First-principles data

a-InGaZnO4 (low density, 5.24 g/cc), O atom (bonded to 4 Zn; 3.85 Å from the defect) at interstitial H (charge +1; as a hydroxyl; nearest metals Ga at 2.4 Å, Zn at 2.5 Å, In at 2.9 Å, Zn at 2.9 Å and Zn at 3.0 Å)
functional: r²SCAN
remark: such values missed their lab check; a learned potential made the glass; includes a lasting rearrangement of the glass
nuclear quadrupole coupling constant C_Q of ¹⁷O: 1.23 MHz
EFG asymmetry parameter η: 0.76

Al(C5H7O2)(CH3) adsorbed on Pt(111), acac: acetylacetonate
functional: rev-vdW-DF2
minimum adsorbate–surface Al–Pt distance: 2.47 Å
minimum adsorbate–surface C–Pt distance: 2.14 Å
d_Al–C of the adsorbed species: 2.30 Å
longest intra-adsorbate C-C bond length: 1.49 Å
maximum Al-O bond length within the adsorbate: 1.83 Å
d_C–O of the adsorbed species: 1.30 Å

gas-phase dissociative electron attachment e⁻ + norbornadiene → C7H7 (SMILES C1=CC2C=C[C]1C2) + H⁻, parent molecule: bicyclo[2.2.1]hepta-2,5-diene
functional: ωB97M-V//ωB97X-D3(BJ)
remark: not checked against measurements
thermochemical threshold at 0 K: 3.90 eV

isolated Mo atom on unsupported graphene with a divacancy whose rim has 4 C sites occupied by N, where it lands
functional: r2SCAN+rVV10
remark: this method missed its lab check
magnitude of z relative to the sheet midplane: 0.70 Å

reaction Ni(tmeda)Cl2(g) + 5 SiH2I2(g) → NiSi2(s) + tmeda(g) + 1/2 SiCl4(g) + 5/2 SiI4(g) + 5 H2(g), tmeda: tetramethylethylenediamine
functional: ωB97M-V with measured sublimation enthalpies and rev-vdW-DF2's formation energy of the solid
remark: this method missed its lab check
ΔH_298K for the reaction: -1.65 eV

monoclinic (P21/c) Hf0.5Zr0.5O2 with Mg on 3.12% of the cation sites and compensating vacancies on 1.56% of the O sites, clamped to the polar phase's (001) plane at -1% biaxial strain, in its own lowest orientation, one quasi-random Zr16Hf15MgO63 cell
functional: r2SCAN+rVV10
effective coordination of Mg atoms: 5.8
mean interatomic distance from Mg to its bonded neighbors: 2.110 Å
effective coordination of Hf atoms: 6.6
mean interatomic distance from Hf to its bonded neighbors: 2.115 Å
effective coordination of Zr atoms: 6.6
mean interatomic distance from Zr to its bonded neighbors: 2.126 Å

amorphous WO3 slab with a surface OH density of 4.1 per nm², modeling the native oxide on tungsten, reaction O-H* + Ru(tmm)(CO)3 → O-Ru(CO)3(tmm·H)* (Ru(tmm)(CO)3 = tricarbonyl(trimethylenemethane)ruthenium) at a full inhibitor layer of (dimethylamino)trimethylsilane (bound by SiMe3(NMe2) + H* → SiC3H9* + C2H7N; 2.7 per nm²), 1.46 nm² cell
functional: ωB97M-V//r2SCAN+rVV10
remark: not checked against measurements; a higher saddle may lie on the way; one patch of a glass that a learned potential made
ETS − E(separated reactants): 2.28 eV
activation barrier from the adsorbed state: 2.79 eV
change in transition-state energy on inhibition, inhibited minus uninhibited, most favourable site on each surface: 2.10 eV

loss of one H atom from adsorbed CH3NCH to the Mo(321) surface, leaving CH3NC* and H*
functional: rev-vdW-DF2
remark: this method missed its lab check
Ea from the adsorbed reactant: 0.51 eV

amorphous In-Zn mixed oxide with a molar In-to-Zn ratio of 1:2, Zn atom (bonded to 4 O; 3.77 Å from the defect) at an O vacancy holding one H (charge -1; as H on metal; the missing O was bonded to 1 In and 2 Zn; nearest metals Zn at 1.8 Å, Zn at 2.0 Å, In at 2.2 Å, In at 3.2 Å and Zn at 3.3 Å)
functional: r²SCAN
remark: such values missed their lab check; a learned potential made the glass; it may ionize in a larger cell; metals trap two of the electrons, and in HSE06 such forms are almost never as stable as charge +1
⁶⁷Zn NMR quadrupolar coupling parameter C_Q: 18.2 MHz
EFG asymmetry parameter η: 0.61

gas-phase ion-pair formation e⁻ + AlMe2(iBu) → AlMe(iBu)⁺ + CH3⁻ + e⁻
functional: r2SCAN-D4//ωB97X-D3(BJ)
remark: not checked against measurements
thermochemical threshold at 0 K: 9.24 eV

the gas-phase reaction WBr5 + NH3 → WBr4(NH2) + HBr
functional: PBE0-D3(BJ)
remark: not checked against measurements; spin-orbit coupling is treated only roughly
ΔH_rxn at 298 K: -5.5 kJ/mol
ΔS_rxn at 298 K and 1 bar: 1 J/(mol K)

TiSi2 (Fddd, no. 70), Ti vacancy at the (001) stacking fault, with a shift of 1/4[110], axes b < a < c
functional: r²SCAN
remark: not checked against measurements
segregation energy at the site closest to the fault plane (negative = bound): 0.030 eV
minimum segregation energy among sites near the fault, negative if attractive: -0.056 eV